Simulation summary

Compound & Case & Method & Remark & Result \\
\hline
nitrided SiO$_{2}$ layer on Si(110) & Si dangling bond (backed by three Si, a centre of the Pb family) near the interface, distance from interface 1 into the Si: 0.8 Å & HSE06 & one site in one model; this method failed its lab check & vertical CTL (0 → -1) referenced to the Si VBM 1.30 eV; ionic relaxation energy in charge state -1 after a vertical transition from charge state 0 0.34 eV; vertical CTL (-1 → 0) referenced to the Si VBM 0.54 eV; ionic relaxation energy in charge state 0 after a vertical transition from charge state -1 0.42 eV; configuration-coordinate difference ΔQ between the 0 and -1 charge states 2.9 amu^½ Å \\
vacant O site near the interface of the HfO$_{2}$/SiO$_{2}$ stack on the (110) face of Si & within the amorphous HfO$_{2}$ layer, at a distance of 1.5 Å from its first boundary with SiO$_{2}$ (interface 2), site with 3 nearest-neighbor Hf & HSE06 & one site in one model; this method missed its lab check & vertical CTL (+1 → 0) referenced to the Si VBM 1.70 eV; ionic relaxation energy in charge state 0 after a vertical transition from charge state +1 0.90 eV; configuration-coordinate difference ΔQ between the +1 and 0 charge states 4.3 amu^½ Å \\
Si DB with N_2O backbonding near the Si$_{4}$O$_{5}$N$_{2}$/Si(001) interface & distance from interface 1 into the amorphous Si$_{4}$O$_{5}$N$_{2}$: 4.1 Å & HSE06 & one site in one model; one charge is only metastable; this method missed its lab check & vertical CTL (-1 → 0) referenced to the Si VBM 0.06 eV; ionic relaxation energy in charge state 0 after a vertical transition from charge state -1 1.25 eV; configuration-coordinate difference ΔQ between the 0 and -1 charge states 2.3 amu^½ Å \\